Calculated properties

transition-state theory on ωB97M-V//r²SCAN+rVV10 predicts that the reaction Ru(tmm)(CO)3 → Ru(tmm)(CO)2* + CO (Ru(tmm)(CO)3 = tricarbonyl(trimethylenemethane)ruthenium) at a full inhibitor layer of (dimethylamino)trimethylsilane (bound by SiMe3(NMe2) → SiC3H9* + C2H6N*; 0.7 per nm²) on dried amorphous SiO2 with 1.4 × 10¹⁴ free OH/cm² and strained, exposed surface Si (1.45 nm² periodic slab, gas held at 10 Pa) (remark: not checked against measurements; one patch of a glass that a learned potential made; the slab has a lower form; with estimated vibrations) has a lg(r_net / s⁻¹) per site, competing pathways excluded, T = 150 °C of -9.7, a lg(r_net / s⁻¹) per site, competing pathways excluded, T = 250 °C of -8.1 and a lg(r_net / s⁻¹) per site, competing pathways excluded, T = 350 °C of -6.9.
rev-vdW-DF2//r²SCAN+rVV10 gives the reaction Ru(PhEt)(Et-chd) → Ru(PhEt)* + Et-chd* (Ru(PhEt)(Et-chd) = (1-ethyl-1,4-cyclohexadiene)(ethylbenzene)ruthenium) on clean copper (111) surface (surface cell area 1.48 nm²) (remark: r2SCAN+rVV10 missed its lab check on barriers; a higher saddle may lie on the way; its electronic state is in doubt; the path was followed in a higher electronic state; the saddle covers only part of the step; the saddle may be that of another motion) an activation barrier from the adsorbed state of 1.14 eV and a transition-state energy relative to the separated reactants of 0.22 eV.
transition-state theory on optB88-vdW//r²SCAN+rVV10 predicts that Hf(NO3)4 adsorbed on a full inhibitor layer of (dimethylamino)trimethylsilane (bound by SiMe3(NMe2) + H* → SiC3H9* + C2H7N; 2.5 per nm²), less one molecule per cell, on amorphous HfO2 with 6.7 OH/nm² (1.19 nm² periodic slab, gas held at 10 Pa) (remark: not checked against measurements; one patch of a glass that a learned potential made; with estimated vibrations) has a log10 of the equilibrium site occupancy (fraction of sites) by the intact molecule at 250 °C, neglecting reactions of 0.0.
transition-state theory on optB88-vdW//r²SCAN+rVV10 gives the reaction MoCp2H2 → MoH(C5H5)2* + H* (MoCp2H2 = bis(cyclopentadienyl)dihydridomolybdenum) at a full inhibitor layer of bis(dimethylamino)dimethylsilane (bound by SiMe2(NMe2)2 → SiC4H12N* + C2H6N*; 1.3 per nm²) on clean tungsten (110) surface (1.48 nm² periodic slab, gas held at 10 Pa) (remark: not checked against measurements; assumes that the H is carried off; from a constrained structure, not a true saddle; the inhibitors move aside, over an unknown barrier; the top may be a constrained point on the way into the layer; with estimated vibrations) a lg(r_net / s⁻¹) per site, competing pathways excluded, T = 150 °C of -18.7, a lg(r_net / s⁻¹) per site, competing pathways excluded, T = 250 °C of -15.2 and a lg(r_net / s⁻¹) per site, competing pathways excluded, T = 350 °C of -12.8.
ωB97M-V//r²SCAN+rVV10 predicts that bis(tert-butylimido)bis(dimethylamido)molybdenum adsorbed on a full inhibitor layer of acetic acid (bound by AcOH + OH* → C2H3O2* + H2O; 5.4 per nm²) on amorphous Al2O3 with 7.2 OH per nm² (1.11 nm² cell) (remark: not checked against measurements; crowded by its periodic images; one patch of a glass that a learned potential made; the reference layer relaxed to a lower form; the slab has a lower form) has a molecular adsorption energy, E(surface + molecule) − E(surface) − E(molecule) of -0.96 eV.
transition-state theory on HSE06-D3(BJ)//r²SCAN+rVV10 predicts that the reaction Hf(NEtMe)4 → Hf(NEtMe)3* + NEtMe* (with further changes of bonds; Hf(NEtMe)4 = tetrakis(ethylmethylamido)hafnium) on ZnO(0001) (wurtzite, hydroxylated, bridging OH 5.6/nm²) (1.08 nm² periodic slab, gas held at 10 Pa) (remark: r2SCAN+rVV10 missed its lab check on sticking probabilities; crowded by its periodic images; includes a rearrangement of the surface; other bonds change too; the polar slab has an unscreened field) has a lg(r_net / s⁻¹) per site, competing pathways excluded, T = 150 °C of 4.1, a lg(r_net / s⁻¹) per site, competing pathways excluded, T = 250 °C of 4.0, a lg(r_net / s⁻¹) per site, competing pathways excluded, T = 350 °C of 4.0 and a lg(r_net / s⁻¹) per site, competing pathways excluded, T = 450 °C of 3.8.
r²SCAN+rVV10 predicts that H2 adsorbed on AlN(0001), with NH2 on three in four of the top Al atoms and NH3 on the rest, carrying the product of Ru(PhEt)(Et-chd) → Ru(PhEt)* + Et-chd (surface cell area 1.00 nm²) (remark: includes a rearrangement of the surface; the polar slab has an unscreened field; the precursor's own reaction is doubtful) has a Δμ per cell on adsorption (positive for positive end outward) of 0.06 e Å, a ΔE_ZPE of adsorption of 0.08 eV and a harmonic adsorption entropy at 250 °C and 1 bar of -62 J/(mol K).
transition-state theory on optB88-vdW//r²SCAN+rVV10 gives tricarbonyl(trimethylenemethane)ruthenium adsorbed on a full inhibitor layer of (dimethylamino)trimethylsilane (bound by SiMe3(NMe2) → SiC5H14N* + ½ H2; 2.0 per nm²), less one molecule per cell, on clean rhodium (111) surface (surface cell area 0.99 nm²) (remark: not checked against measurements; crowded by its periodic images; its electronic state is in doubt; r2SCAN+rVV10's magnetism here may be an artefact; the inhibitors move aside, over an unknown barrier; with estimated vibrations) an activation energy of non-dissociative desorption at 250 °C (Arrhenius) of 2.83 eV, a log10[k_des,mol (s⁻¹)] at 150 °C of -14.4, a log10[k_des,mol (s⁻¹)] at 250 °C of -7.9 and a log10[k_des,mol (s⁻¹)] at 350 °C of -3.6.